Calculated properties

LDA run on Y3Sb2S (P-3m1), Sn substituting for Sb, 1 in 8 finished: density of states N(E) averaged over approximately EF ± 0.4 eV = 0.295 states/eV per atom
PBEsol run on Zr6RuTe2 (P31m) finished: density of states N(E) averaged over approximately EF ± 0.4 eV = 0.803 states/eV per atom
PET-OMat-S (machine-learned potential) run on hexagonal Al5Co2 (P63/mmc), zinc substitutional on cobalt (6-fold site), 1 in 8 finished: substitution energy E_sub = 2.23 eV
LDA run on orthorhombic ScTaO4 (scandium tantalate) (Pmn21), phosphorus substitutional on oxygen (site 2 of 4), 1 in 16 finished: computed electronic gap between occupied and empty levels = 0.584 eV
r²SCAN run on L12 Pd3Fe (Pm-3m), silicon substitutional on palladium, 1 in 24 (remark: doubtful) finished: net spin magnetic moment per cell = 34.37 Bohr magnetons
Stillinger-Weber (force field) run on tetragonal Zn4CdS4Se (I-4m2) finished: lowest optical phonon frequency at Γ (imaginary shown as negative) = 55.20 cm-1
PBEsol run on tetragonal Cr2W3 (P4/mmm), (110) surface plane, 4.3 Å film finished: WF = 4.74 eV
PBEsol run on Mn2Rh9Cu (P4/mmm) finished: density of states N(E) averaged over approximately EF ± 0.4 eV = 1.228 states/eV per atom, spin polarization around the Fermi energy = 27.67 %, largest local magnetic moment (spin contribution) = 2.449 Bohr magnetons
r²SCAN run on Ca8Mg2Rh, (001) film, about 13 Å thick (on the ordered crystal's own axes), with Li for the outermost Ca finished: WF = 3.06 eV
r²SCAN+rVV10 run on trigonal GST-147, ruthenium substitutional on germanium, 1 in 4 finished: substitution energy E_sub = 0.51 eV
EV93 run on trigonal Cu2Pt (P-3m1) finished: density of states N(E) averaged over approximately EF ± 0.2 eV = 0.372 states/eV per atom
r²SCAN+D3(BJ) run on monoclinic Zr2HfSe3S3 (Cm) finished: hole effective mass mh* harmonically averaged over directions = 0.310 m₀
r²SCAN run on rhombohedral Pb4S2SeTe (R-3m), neutral lead-on-tellurium antisite defect, 32-atom cell, from the pure elements finished: defect formation energy = 2.64 eV
PBEsol+D3(BJ) run on monoclinic Li3SbO4 (lithium orthoantimonate) (P2/c), (110) surface plane, 7.6 Å film finished: EA = 2.90 eV
PBEsol run on rhombohedral Zn4BeS5 (R3m), gold substitutional on zinc (site 1 of 4), 1 in 12 finished: computed largest energy gap near the Fermi level = 1.781 eV, computed electronic gap between occupied and empty levels = 0.000 eV
BEEF-vdW run on tetragonal Ga4Cu4Sr (I4/m) (remark: doubtful: it includes the strain energy of another functional's geometry) finished: E_f = -0.14 eV/atom